Simulation summary

We ran r2SCAN+rVV10 on atomic Na on single-layer graphene (isolated adatom) and found that its d$_{min}$(adatom–C) at the lowest-energy adsorption site is 2.61 Å, its perpendicular height over the clean surface's highest atom, in the most favorable site is 2.15 Å, its net atomic charge from Bader analysis at the most stable site is 0.92 e and its magnitude of the adatom's Hirshfeld magnetic moment (spin only) at the lowest-energy site is 0.00 Bohr magnetons.